Calculated properties

When Al on Zr's site next to a vacancy of O in monoclinic ZrO2 (space group P21/c) (charge +2, spin 1/2, on the O site with 3 Zr at a mean 2.09 Å, about C1 symmetry, nucleus: Zr with 6 O at 2.02 to 2.22 Å, 2.15 Å from the atom with the most spin) is calculated with DD-PBE0 on HSE06 geometries (remark: the isotropic part is numerically unsure by about 3 MHz; the isotropic part lacks core polarization), the ⁹¹Zr Fermi contact term A<sub>iso</sub> is 13.3 MHz.

We ran DFT (r2SCAN) on Er-doped monoclinic Hf<sub>0.5</sub>Zr<sub>0.5</sub>O<sub>2</sub> (P21/c) with Er on 6.25% of cation sites and charge-compensating vacancies on 1.56% of O sites (clamped to the polar phase's (001) plane at +2% biaxial strain, in its own lowest orientation, one quasi-random Hf15Zr15Er2O63 cell) (remark: not checked against measurements) and found that its energy referenced to the polar Pca21 film is -79.0 meV per formula unit.